According to rev-vdW-DF2//r2SCAN+rVV10, the reaction Hf(NMe2)4 → C8H23HfN4* + H* (by C-H scission; Hf(NMe2)4 = tetrakis(dimethylamido)hafnium) at a full inhibitor layer of 3-hexyne (bound by hexyne → C6H9* + H*; 2.6 per nm²), less one molecule per cell, on clean (001) surface of C54-TiSi$_2$ (slab cell with a surface area of 1.57 nm²) (remark: not checked against measurements; the slab has a lower form) has a ΔE$_r$ for forming the adsorbed products from the non-interacting reactants of -1.49 eV.
At the r2SCAN+rVV10//rev-vdW-DF2 level, the reaction cyclo[CH2CHCHCHCH2CHCHCH]* → cyclo[CCHCH2CHCHCHCH2CH]* + H* on Rh(111) (remark: not checked against measurements; the slab's lower magnetic state isn't used) shows an energy of reaction with all species adsorbed separately of 0.03 eV.